1. NiPtCu12 (space group P-1): HSE12s electronic density of states near the Fermi level (within about 0.4 eV) 0.259 states/eV per atom
2. MoRh3Al2 (space group P4/mmm), Cu_Rh defect (13-fold site), 1 out of 12: r²SCAN electronic density of states near the Fermi level (within about 0.4 eV) 0.423 states/eV per atom
3. Ti3Ir2Si3 (space group Cmcm), Ti_Si× defect (next to 2 Ir and 7 Ti), periodic cell with 48 atoms: r²SCAN+SOC electronic density of states near the Fermi level (within about 0.4 eV) 0.613 states/eV per atom
4. Ba2Pt3ZnSi4 (space group P-4m2), B_i× defect, periodic cell with 30 atoms: DFT-LDA electronic density of states near the Fermi level (within about 0.4 eV) 0.438 states/eV per atom
5. Pt4Pd5In4 (space group P-1), Pb substituting for In (site 2 of 2), 1 in 8: r²SCAN electronic density of states near the Fermi level (within about 0.4 eV) 0.423 states/eV per atom
6. Ta9V3Nb2 (space group P1): DFT-LDA electronic density of states near the Fermi level (within about 0.4 eV) 1.434 states/eV per atom
7. Fe5Al8 (space group I-43m), Zn_Fe defect (13-fold site), 1 out of 10: r²SCAN electronic density of states near the Fermi level (within about 0.4 eV) 0.390 states/eV per atom, spin polarization P close to the Fermi level -25.12 %, M_tot per cell 13.79 Bohr magnetons, largest single-site spin moment (m_max) 2.279 Bohr magnetons
8. TiMo5IrAg (space group Pmm2), Mg substituting for Ag, 1 in 4: HSE electronic density of states near the Fermi level (within about 0.4 eV) 0.695 states/eV per atom
9. Pd5Cu4 (space group I4/mmm), O_i× defect, periodic cell with 27 atoms: BLYP electronic density of states near the Fermi level (within about 0.4 eV) 0.896 states/eV per atom
10. Hf6Ir5Rh (space group P-1), Hf_i× defect, periodic cell with 24 atoms: optB88-vdW electronic density of states near the Fermi level (within about 0.4 eV) 0.517 states/eV per atom
11. ScCu5 (space group F-43m): r²SCAN electronic density of states near the Fermi level (within about 0.4 eV) 0.501 states/eV per atom
12. CaMg8Rh4 (space group C2/m): r²SCAN electronic density of states near the Fermi level (within about 0.4 eV) 0.490 states/eV per atom